SiO$_2$(101) surface (α-cristobalite) bearing 4.9 OH/nm² as single silanols, reaction O-W(NtBu)2(NMe2)* + OH → O-W(NtBu)2(OH)* + NMe2 (ligand's substitution by a radical; following O-H* + W(NtBu)2(NMe2)2 → O-W(NtBu)2(NMe2)* + HNMe2; the grafted W is bonded to one O of the surface), 1.63 nm² cell | r²SCAN+rVV10 (remark: not checked against measurements; the surface has already gained unpaired spins) | ΔE$_{ads}$ before reaction (negative if bound): -2.00 eV
clean (111) surface of germanium in its 2×2 adatom reconstruction, reaction SiH2I2(g) → SiH2I* + I* (dissociative adsorption; SiH2I goes to the Ge rest atom and I to the Ge adatom) at an adatom and the nearest rest atom (bare Ge and bare Ge), 1.66 nm² cell | HSE06-D3(BJ)//r²SCAN+rVV10 (remark: not checked against measurements) | ΔE$_{ads}$ before reaction (negative if bound): -0.82 eV | reaction energy from separated reactants to product: -1.97 eV
clean Si(001)-2×1, reaction SiHCl3(g) → SiCl3* + H* (dissociative adsorption) at facing atoms of two dimer rows (bare Si and bare Si), 2.36 nm² cell | rev-vdW-DF2//r²SCAN+rVV10 (remark: not checked against measurements; a bare dimer is flat rather than buckled in some state) | pre-reaction adsorption energy (negative = energetically favorable): -0.46 eV | reaction energy ΔE (separated reactants → product): -1.87 eV